We ran r²SCAN+rVV10 on rev-vdW-DF2 geometries on an ordered monolayer of the carboxylic acid C11H5F17O2 (R-COOH → RCOO* + H*, R = 1H,1H,2H,2H-perfluorodecyl, H* on a surface anion) on bare hexagonal La2O3(0001) (packing density 2.99 molecules/nm², 2 per supercell) (remark: not checked against measurements; includes a rearrangement of the surface) and found that its average reaction energy per adsorbate (uncoated surface and gas as reference, negative = favourable) is -2.83 eV.

We ran DD-PBE0 on HSE06 geometries on F on O's site next to S on O's site in monoclinic HfO2 (P21/c) (charge 0, spin 1/2, on the O site with 3 Hf at a mean 2.08 Å and the O site with 3 Hf at a mean 2.08 Å, about C1 symmetry, nucleus: Hf with 7 O at 2.05 to 2.26 Å, 3.17 Å from the atom with the most spin) (remark: this charge is never the stable one) and found that its Voronoi atomic spin population ρ is 0.140 electrons.

When a vacancy–P defect pair (V_Si–P_Si) in alpha-quartz SiO2 (P3_221) (total magnetization (μB): 0 for q = -1, 1 for q = -2) is calculated with HSE06 (remark: a lower electronic state was found; one charge is never the lowest (negative U); other motions may carry the capture; one vibration describes it poorly; from an extrapolated curve; such barriers missed their lab check, and real ones can be far lower), the nonradiative hole capture barrier in the Marcus approximation, charge state -2 before capture is 0.13 eV.

We ran r²SCAN on r²SCAN+rVV10 geometries on a C atom (bonded to H and 2 O) of intact adsorbed HCOOH on hydroxylated β-Ga2O3(010), with 5.8 terminal OH and 5.8 bridging OH per nm² (coverage 0.73 per nm²) (remark: partly dissociated, with a bond stretched by over 18%; at best metastable, as a reacted form is lower) and found that its ground-state Bader charge of C is 1.68 e.

When an Al atom (bonded to 1 F at 1.67 Å and 3 N at 1.86 to 1.89 Å; bonded to the added F; 0.9 Å into the Al0.25Ga0.75N from the interface at the metal face (0001) of Al0.25Ga0.75N) at a Ga dangling bond (backed by three N) with added F (charge 0; at the interface at the metal face (0001) of Al0.25Ga0.75N) in a stack of polar-oriented Al0.25Ga0.75N with SiO2 overlayers is calculated with HSE06 (remark: one small model of the interface; the passivant doesn't stay bonded at the defect; the defect has rebonded away from its first site), the IAO-derived net atomic charge q(Al) in the ground state is 1.21 e.

When gaseous Co2(CO)8 (name: dicobalt octacarbonyl) is calculated with binary-encounter-Bethe (BEB) theory on Hartree-Fock orbitals with an ωB97M-V threshold (remark: not checked against measurements; its ionization threshold is unsure), the Maxwellian electron-impact ionization rate coefficient at T_e = 2 eV is 7.7e-16 m³/s, the Maxwellian electron-impact ionization rate coefficient at T_e = 3 eV is 4.2e-15 m³/s and the Maxwellian electron-impact ionization rate coefficient at T_e = 5 eV is 2.3e-14 m³/s.

We ran HSE06 ΔSCF on r²SCAN+rVV10 geometries on an N atom (in C12H29N3Ta; bonded to 2 C and Ta, and to Zr of the surface) of the adsorbed product of the step O-H* + Ta(NtBu)(NEt2)3 → O-Ta(NtBu)(NEt2)2* + HNEt2 on hydroxyl-covered monoclinic ZrO2(001) with a bridging OH density of 7.5 × 10¹⁴ cm⁻² (coverage = 0.93/nm2) (remark: not checked against measurements; the product may have lower forms) and found that its ΔE_B(N 1s) w.r.t. N bonded to 2 C and Ta in gas-phase Ta(NtBu)(NEt2)3 is -0.25 eV.

We ran optB88-vdW//rev-vdW-DF2 on CCHCHCHCC adsorbed on (112)-oriented, Si-terminated tetragonal WSi2 after predeposition of 14.5 Si atoms per nm² (cell cross-section 1.24 nm^2) (remark: the same calculation in rev-vdW-DF2 missed its lab check on clean surfaces; the surface itself rearranges; the layer rearranges into a higher form than its reference, and a lower one may exist; the search may have missed a lower arrangement of the layer; the clean surface was searched harder than the layer) and found that its change in adsorbate binding energy from the clean surface (positive = weakened, negative = strengthened) is -0.06 eV.

We ran PBEsol on HSE06 geometries on a C dangling bond (backed by three Si) with added F (charge 0; 0.2 Å into the 4H-SiC from the interface at the C face (000-1) of 4H-SiC; nearest its centre are C at 0.7 Å, F at 0.7 Å and Si at 2.1 Å) in a stack of nitrided SiO2 on the polar faces of 4H-SiC (remark: atoms' shifts narrowly missed their lab check; one small model of the interface) and found that its initial-state contribution to the defect-induced C 1s binding-energy shift of an atom 0.7 Å from the defect's center is 1.99 eV, its initial-state contribution to the defect-induced Si 2p binding-energy shift of an atom 2.1 Å from the defect's center is 0.05 eV, its initial-state contribution to the defect-induced Si 2p binding-energy shift of an atom 2.2 Å from the defect's center is 0.04 eV, its initial-state contribution to the defect-induced Si 2p binding-energy shift of an atom 2.4 Å from the defect's center is 0.08 eV, its initial-state contribution to the defect-induced O 1s binding-energy shift of an atom 2.7 Å from the defect's center is -0.22 eV and its defect-induced O 1s XPS binding energy shift in the initial-state approximation for the one atom of the lower-valued of 2 types located 2.9 Å from the center of the defect is -0.13 eV.

We ran RPBE on r²SCAN geometries on platinum interstitial in amorphous W2C (initially placed in the largest voids and relaxed, averaged over sites) (remark: the same calculation in r2SCAN missed its lab check; a learned potential made the glass; an estimate, as the glass settled further at some sites; single hops understate the barrier to diffusion) and found that its E_sol at the TS of the minimum-barrier hop (vs. bulk Pt) is 2.87 eV.

When the reaction Al(CH3)3* → Al(CH3)2* + CH3* on Al-terminated Al3Ti(110) precovered with 8.6 Br per nm² (1.4 nm² cell) is calculated with rev-vdW-DF2 (remark: this method missed its lab check on clean surfaces' barriers; the surface itself rearranges; the layer rearranges into a lower form than its reference; an adsorbed state may be short-lived; it may split as it lands; the layer has a lower arrangement that the search missed; counts from the reactant's rearranged layer; the top may be too high, as its layer is in a higher form than the reactant's; may include a further rebuilding of the surface), the forward activation barrier from the adsorbed reactant is 0.70 eV.

We ran r²SCAN molecular dynamics on the recoil ejection of F from the surface of bare MgO(100) modified by 2:1 F-for-O replacement (0.7/nm²) (outward normal impulse on the fluorine atom, bound to the surface via 5 magnesium neighbors and recessed 1.86 Å from the highest atom, recoil energy 15.3 eV, one trajectory in a 1.41 nm² cell at 0 K) and found that its F restoring force (t = 40.03 fs) is 1.44 eV/Å, its F restoring force (t = 48.05 fs) is 1.01 eV/Å and its F restoring force (t = 57.7 fs) is 0.56 eV/Å.